When RhGe4 [P3121, No. 152] (r2SCAN-relaxed structure) is calculated with LAK + Boltzmann transport with a constant mean free path (remark: the same calculation in r2SCAN missed its lab check; so anisotropic that a polycrystal's value can lie far from the mean), the low-field Hall coefficient R0 for H ∥ a at T = 295 K is 8.21 ×10⁻¹⁰ m³/C, the ordinary Hall coefficient R0 in the low-field limit (T = 295 K, H ∥ c, negative for electrons) is 21.4 ×10⁻¹⁰ m³/C and the 295 K ordinary Hall coeff. (low field, avg. over directions, − for electrons, + for holes) is 12.6 ×10⁻¹⁰ m³/C.

When Li2BaSi [Pmmn, No. 59] (r2SCAN-optimized geometry with lattice parameters a < c < b) is calculated with HSE06 + Boltzmann transport with a constant relaxation time (remark: the same calculation in r2SCAN missed its lab check on Hall coefficients for a constant mean free path; its Fermi surface is small, so slight doping could change this greatly; the mean Hall coefficient's sign depends on the scattering that is assumed; so anisotropic that a polycrystal's value can lie far from the mean), the low-field Hall coefficient R0 for H ∥ a at T = 295 K is -219 ×10⁻¹⁰ m³/C, the low-field ordinary Hall constant at 295 K for a field applied along the b direction (positive if hole-like) is -288 ×10⁻¹⁰ m³/C, the ordinary Hall coefficient R0 in the low-field limit (T = 295 K, H ∥ c, negative for electrons) is 561 ×10⁻¹⁰ m³/C and the 295 K ordinary Hall coeff. (low field, avg. over directions, − for electrons, + for holes) is 18.0 ×10⁻¹⁰ m³/C.

We ran r²SCAN+SOC + Boltzmann transport with a constant relaxation time on ThCr2Si2-type SrCo2Si2 [I4/mmm] (r2SCAN structure) (remark: the same calculation in r2SCAN missed its lab check on Hall coefficients for a constant mean free path; the mean Hall coefficient's sign depends on the scattering that is assumed) and found that its low-field Hall coefficient R0 for H ∥ a at T = 295 K is 4.64 ×10⁻¹⁰ m³/C, its ordinary Hall coefficient R0 in the low-field limit (T = 295 K, H ∥ c, negative for electrons) is -3.37 ×10⁻¹⁰ m³/C and its 295 K ordinary Hall coeff. (low field, avg. over directions, − for electrons, + for holes) is 1.97 ×10⁻¹⁰ m³/C.

When NbRh3 [P63/mmc] (r2SCAN structure) is calculated with r²SCAN+SOC + Boltzmann transport with a constant relaxation time (remark: the same calculation in r2SCAN missed its lab check on Hall coefficients for a constant mean free path; may not be converged), the low-field Hall coefficient R0 for H ∥ a at T = 295 K is 1.94 ×10⁻¹⁰ m³/C, the ordinary Hall coefficient R0 in the low-field limit (T = 295 K, H ∥ c, negative for electrons) is 4.64 ×10⁻¹⁰ m³/C and the 295 K ordinary Hall coeff. (low field, avg. over directions, − for electrons, + for holes) is 2.84 ×10⁻¹⁰ m³/C.

When Lu5Pb3 [P63/mcm, No. 193] (r2SCAN-relaxed structure) is calculated with HSE06 + Boltzmann transport with a constant mean free path (remark: the same calculation in r2SCAN missed its lab check), the low-field Hall coefficient R0 for H ∥ a at T = 295 K is -8.65 ×10⁻¹⁰ m³/C, the ordinary Hall coefficient R0 in the low-field limit (T = 295 K, H ∥ c, negative for electrons) is -2.75 ×10⁻¹⁰ m³/C and the 295 K ordinary Hall coeff. (low field, avg. over directions, − for electrons, + for holes) is -6.69 ×10⁻¹⁰ m³/C.

When ZrCo3B2 [P6/mmm, No. 191] (r2SCAN-relaxed structure) is calculated with PBEsol + Boltzmann transport with a constant relaxation time (remark: the same calculation in r2SCAN missed its lab check on Hall coefficients for a constant mean free path; the lattice has imaginary phonons at 295 K in one or more functionals; the mean Hall coefficient's sign depends on the scattering that is assumed; so anisotropic that a polycrystal's value can lie far from the mean), the low-field Hall coefficient R0 for H ∥ a at T = 295 K is 1.11 ×10⁻¹⁰ m³/C, the ordinary Hall coefficient R0 in the low-field limit (T = 295 K, H ∥ c, negative for electrons) is -4.42 ×10⁻¹⁰ m³/C and the 295 K ordinary Hall coeff. (low field, avg. over directions, − for electrons, + for holes) is -0.733 ×10⁻¹⁰ m³/C.

When hexagonal Nb5Ge3 (r2SCAN-relaxed structure) is calculated with r²SCAN + Boltzmann transport with a constant relaxation time (remark: this method missed its lab check on Hall coefficients for a constant mean free path; the mean Hall coefficient's sign depends on the scattering that is assumed), the low-field Hall coefficient R0 for H ∥ a at T = 295 K is 2.56 ×10⁻¹⁰ m³/C, the ordinary Hall coefficient R0 in the low-field limit (T = 295 K, H ∥ c, negative for electrons) is -10.2 ×10⁻¹⁰ m³/C and the 295 K ordinary Hall coeff. (low field, avg. over directions, − for electrons, + for holes) is -1.71 ×10⁻¹⁰ m³/C.

We ran LAK + Boltzmann transport with a constant relaxation time on SrAuCd [Pnma, No. 62] (r²SCAN geometry, b < a < c setting) (remark: the same calculation in r2SCAN missed its lab check on Hall coefficients for a constant mean free path) and found that its low-field Hall coefficient R0 for H ∥ a at T = 295 K is 4.41 ×10⁻¹⁰ m³/C, its low-field ordinary Hall constant at 295 K for a field applied along the b direction (positive if hole-like) is -4.48 ×10⁻¹⁰ m³/C, its ordinary Hall coefficient R0 in the low-field limit (T = 295 K, H ∥ c, negative for electrons) is 0.717 ×10⁻¹⁰ m³/C and its 295 K ordinary Hall coeff. (low field, avg. over directions, − for electrons, + for holes) is 0.216 ×10⁻¹⁰ m³/C.

We ran LAK + Boltzmann transport with a constant mean free path on SrPtSi [P213, No. 198] (r2SCAN-relaxed structure) (remark: the same calculation in r2SCAN missed its lab check) and found that its ordinary Hall coefficient for ωcτ ≪ 1 at 295 K (RH < 0 for electrons) is 11.5 ×10⁻¹⁰ m³/C.